Simulation summary

With r²SCAN, we obtain for Co3PdGeSi3 (space group R3) (remark: doubtful: the average over energy may be far from the value at the Fermi level itself, and can even change the other way) a mean density of states in a window of roughly ±0.4 eV centred on E_F of 0.356 states/eV per atom.
With LDA, we obtain for the (110) surface plane of c-BN (thickness t = 7.7 Å) a calculated VBM–CBM gap of 2.34 eV. When bulk BN (zincblende, F-43m) is measured, the band gap is 6.4 eV (300 K, indirect).
With r²SCAN, we obtain for the (110) surface of In2PAs (space group I-42d) (4.3 Å film) an electron affinity of 3.47 eV.
Calculations on the (001) surface of ZrGe2 (space group Cmcm) (7.5 Å film) with GGA-PBE (remark: doubtful: it includes the strain energy of another functional's geometry) yield a γ_surf of 1.16 J/m2.